TaMoS2Te2 (P-6m2), neutral Te vacancy, 24-atom cell
functional: DFT (LDA)
density of states within about 0.4 eV of the Fermi energy: 0.348 states/eV per atom

Ba2Pd4BiAs3 (I4mm, #107), copper on the palladium site (CuPd), x_Cu = 25%
functional: WC
density of states within about 0.4 eV of the Fermi energy: 0.374 states/eV per atom

La3Al11 (C2/m), neutral Al vacancy (10-fold site), 28-atom cell
functional: DFT-PBEsol
density of states within about 0.4 eV of the Fermi energy: 0.367 states/eV per atom

Mn2RuPtP2 (Pmn21), Co substituting for Mn (3-fold site), 12.5% Co
functional: DFT-r2SCAN
density of states within about 0.4 eV of the Fermi energy: 0.372 states/eV per atom
spin polarization near the Fermi level: -23.29 %
total spin moment per cell: 23.69 Bohr magnetons
largest atomic spin magnetic moment: 3.392 Bohr magnetons

KCo2In9 (P6/mmm, #191), neutral vacancy on the cobalt sublattice (VCo), 24-site supercell
functional: DFT-PBE
density of states within about 0.4 eV of the Fermi energy: 0.431 states/eV per atom

MoRu2Co (P4/mmm, #123), titanium on the molybdenum site (TiMo), x_Ti = 25%
functional: DFT-PBE
density of states within about 0.4 eV of the Fermi energy: 0.987 states/eV per atom

Co3NiSi4 (R3, #146), neutral vacancy on the nickel sublattice (VNi), 32-site supercell
functional: DFT-r2SCAN
density of states within about 0.4 eV of the Fermi energy: 0.334 states/eV per atom

Au2Bi (Fd-3m, #227)
functional: DFT-r2SCAN
remark: doubtful
density of states within about 0.4 eV of the Fermi energy: 0.205 states/eV per atom

MgTi2O4 (I4_1/amd, #141), neutral vacancy on the titanium sublattice (VTi), 28-site supercell
functional: GFN1-xTB (tight binding)
density of states within about 0.4 eV of the Fermi energy: 0.631 states/eV per atom

Li6AgZn (R-3m, #166), neutral lithium self-interstitial (Li_i), 32-site supercell
functional: PW91
density of states within about 0.4 eV of the Fermi energy: 0.399 states/eV per atom

A15 Mo3Ga, neutral molybdenum-on-gallium antisite (MoGa), 32-site supercell
functional: DFT-PBE
density of states within about 0.4 eV of the Fermi energy: 0.551 states/eV per atom

SnSi3Ge4 (R3m)
functional: AM05
density of states within about 0.4 eV of the Fermi energy: 0.079 states/eV per atom

silver(II,III) oxide (P2_1/c, #14), neutral vacancy on the silver sublattice (VAg) (site 2 of 2), 28-site supercell
functional: DFT-PBE
density of states within about 0.4 eV of the Fermi energy: 0.321 states/eV per atom

MoSTe (P3m1, #156)
functional: PBE+D3(BJ)
density of states within about 0.4 eV of the Fermi energy: 0.124 states/eV per atom

δ′-NbN (P63/mmc), Ti substituting for Nb, 25% Ti
functional: LDA (VWN)
density of states within about 0.4 eV of the Fermi energy: 0.321 states/eV per atom

Nb2Mo2Ge3Si5 (Amm2, #38), neutral vacancy on the germanium sublattice (VGe) (site 3 of 3), 36-site supercell
functional: DFT (LDA)
density of states within about 0.4 eV of the Fermi energy: 0.399 states/eV per atom